a-In–Ga–Zn–O with cation ratio In:Ga:Zn = 2:1:3, O atom (bonded to 2 In and 1 Zn; 1.62 Å from the defect) at interstitial H (charge -1; as a hydroxyl; nearest metals Zn at 2.2 Å, In at 2.4 Å, In at 2.6 Å, Zn at 2.7 Å and Zn at 2.8 Å) / HSE06 on r2SCAN geometries (remark: such values missed their lab check; a learned potential made the glass; it may ionize in a larger cell; metals trap two of the electrons, and in HSE06 such forms are almost never as stable as charge +1) / ¹⁷O NMR quadrupolar coupling parameter C_Q 3.95 MHz
vacancy-compensated Zn-doped Pca2₁ Hf0.5Zr0.5O2, Zn on 3.12% of cation sites and vacancies on 1.56% of O sites, (001) thin film, in-plane biaxial strain 0%, one Zr16Hf15ZnO63 quasirandom supercell, homogeneous ferroelectric switching along the polar/spacer layer-exchange path / HSE06 on r2SCAN+rVV10 geometries / calculated energy band gap (at the transition state) 5.5 eV
aqueous-phase scission of the hafnium–oxygen bond in Hf(OH)F2-OHf(OH)3 (a molecular model for HfO2) by the HF2⁻ ion, plus 3 explicit H2O, etchant conc. 1 M, route beginning with attachment of the incoming group to the metal / ωB97M-V/SMD//B3LYP-D4 (remark: this method missed its lab check; includes the metal's uptake of water; the metal may hold too few waters; forms with a further bridge, which can be much lower, were left out) / G(reactant complex) − G(separated reactants) at 25 °C -92.0 kJ mol⁻¹ / relative Gibbs energy of TS1 (Hf-F bond forming and H transfer, 25 °C, separated reactants taken as zero) -84.9 kJ mol⁻¹ / free energy of intermediate 1 (bond not yet cleaved, new ligand other than water bound to the metal) at 25 °C with respect to the separated reactants -168.1 kJ mol⁻¹ / relative Gibbs energy of TS2 (Hf-F formation and H transfer, 25 °C, separated reactants = 0) -132.0 kJ mol⁻¹ / G_rel of intermediate 2 after coordination of a new non-water ligand to the metal and before bond cleavage (25 °C, reference: separated reactants) -205.0 kJ mol⁻¹ / ΔG(TS3, Hf–O cleavage) vs. separated reactants at 25 °C -146.4 kJ mol⁻¹
bare hexagonal La2O3(0001), Hf atom (bonded to 3 N and 5 C, and to O of the surface) of intact adsorbed HfCp(NMe2)3, coverage 0.83 per nm² / r2SCAN on r2SCAN+rVV10 geometries / ground-state q_Bader(Hf) 2.37 e
the reaction N2H4* → NH2NH* + H* on Ru(0001) precovered with 1.3 cod per nm², 1.59 nm² cell, cod: 1,5-cyclooctadiene / harmonic transition-state theory on r2SCAN+rVV10//rev-vdW-DF2 (remark: the same calculation in rev-vdW-DF2 missed its lab check on clean surfaces' barriers) / log₁₀ of the forward rate constant kf (s⁻¹) at 200 °C 6.7 / log₁₀ of the forward rate constant kf (s⁻¹) at 300 °C 7.9 / log₁₀ of the forward rate constant kf (s⁻¹) at 400 °C 8.7 / log10 of the reverse reaction rate per site in s⁻¹ at unit coverages and 300 °C -0.8
Pca2₁ ZrO2 with Mg on 3.12% and Nb on 6.25% of the cation sites, no applied stress, one quasirandom Zr29Nb2MgO64 supercell, single-domain homogeneous reversal, Pbcm-mediated, O crossing from one side of the cation planes to the other / r2SCAN+rVV10 / average displacement of the anions with respect to the cations 0.704 Å / effective charge per anion over the polarization reversal path -2.01 e
Zn2SnO4 (P4122) doped with 1.5×10^21 cm^-3 In on Zn sites (6.25% substitution), periodic supercell, dopant charge state q = 0, site next to 6 O, undoped r2SCAN cell parameters, site point group 2, SOC not included / HSE06 on r2SCAN geometries (remark: not checked against measurements; another form is close in energy, and other methods may prefer it) / free-electron count per dopant 1
β-silicon nitride, Si-site B (BSi), charge-neutral, 1 unpaired spin / r²SCAN / on-site spring constant k_min of boron in the most compliant direction 11.0 eV/Å² / B self-force constant in the principal direction of intermediate stiffness 23.5 eV/Å² / B self-force constant along the stiffest principal axis 23.8 eV/Å²
CO/Si(100)-(2×1)-Br (one Br bonded to each dimer atom), non-dissociative adsorption, θ = 0.85 nm⁻² / RPBE-D3//r2SCAN+rVV10 (remark: not checked against measurements) / Ead (negative values indicate attraction to the surface) -0.12 eV
In-Ga-O in the amorphous phase (In:Ga at. ratio 2:1), O atom (bonded to 2 In and 1 Ga; 3.08 Å from the defect) at an O vacancy (charge +2; the missing O was bonded to 2 In and 1 Ga; nearest metals Ga at 2.6 Å, In at 2.6 Å, In at 2.8 Å, In at 3.2 Å and In at 3.4 Å) / HSE06 on r2SCAN geometries (remark: such values missed their lab check; a learned potential made the glass; includes a lasting rearrangement of the glass) / ¹⁷O NMR quadrupolar coupling parameter C_Q 6.19 MHz
the aqueous oxidation of the Ga-As bond of Ga(OH)2(H2O)-AsH2 (a cluster model of GaAs) by HO2⁻, 3 further explicit waters, etchant at 1 mol/L, an alternative to the lowest path found, multistep oxidation / ωB97M-V/SMD//B3LYP-D4 (remark: this method missed its lab check; probably too high, as this functional overestimates saddles with a long O-O bond; the metal has fewer neighbors than in many solids, so may react far more easily than its film; the metal may hold too few waters; ωB97M-V's barriers on metals are below measured ones) / Δ‡G at 25 °C (greatest increase from the reactants or any preceding local minimum) 107.6 kJ mol⁻¹
c-indium oxide, In-site Bi (BiIn), charge +1, spin 1/2, on the In site with 6 O at a mean 2.19 Å, about C2 symmetry, nucleus: Bi with 6 O at 2.17 to 2.25 Å, part of the defect and with the most spin / r2SCAN on HSE06 geometries / net unpaired spin inside the atomic Voronoi polyhedron 0.178 electrons
gaseous MoCpMe(CO), name: carbonyl(cyclopentadienyl)(methyl)molybdenum / binary-encounter-Bethe (BEB) theory on G0W0 levels//ωB97X-D3(BJ) (remark: not checked against measurements; a ground state's spin is unsure) / ⟨σ_ion v⟩ for Maxwellian electrons at kT_e = 2 eV 1.7e-15 m³/s / ⟨σ_ion v⟩ for Maxwellian electrons at kT_e = 3 eV 9.2e-15 m³/s / ⟨σ_ion v⟩ for Maxwellian electrons at kT_e = 5 eV 4.5e-14 m³/s / ⟨σ_ion v⟩ for Maxwellian electrons at kT_e = 10 eV 2e-13 m³/s
low-cristobalite SiO2 (101) facet terminated by single silanols at 4.9/nm², surface O atom (bonded to H and Si, and to V of the adsorbate; level with the adsorbate-free surface's top heavy atom) beside the adsorbed product of the step O-VO(OiPr)2* + H → O-VO(OiPr)(OCMe2)* + H2 (earlier: VO(OiPr)3 binds at O-H and loses OiPr as iPrOH), adsorbed at a surface density of 0.61 × 10¹⁴ per cm² / r2SCAN+rVV10 (remark: the product may have lower forms) / r(O-H) 0.97 Å / r(O-Si) 1.66 Å / interatomic distance of the O-V bond (substrate to adsorbate) 2.28 Å
Si0.5Ge0.5(100)-(2×1), with one Cl on each dimer atom, etch step (*Si)GeCl3 + *Ge-Cl → *Si + *Ge + GeCl4(g) (GeCl4 leaving, with a neighbour's Cl; once the site has reacted with 2 Cl2), at the Ge that starts bonded to Cl at 2.18, Cl at 2.18, Cl at 2.19, Cl at 2.78 and Si at 2.53 Å, whose 2.53 Å bond breaks, 1.22 nm² cell / r2SCAN+rVV10 (remark: includes the strain of a crowded layer; may include the relief of strain in an etched pit; one random arrangement of the alloy) / zero-point contribution to the reaction energy, to separated products -0.05 eV
missing N atom near the interface of an Al2O3 film on GaN(0001), 0.9 Å from the Al2O3/N-face GaN(000-1) interface (interface 2), on the GaN side / HSE (remark: one site in one model; shallow levels aren't counted; a lower state of another sort isn't counted) / stable charge state q at EF = EV (GaN) 3 e / favored charge state under n-type-limit conditions, EF = EC of GaN 1 e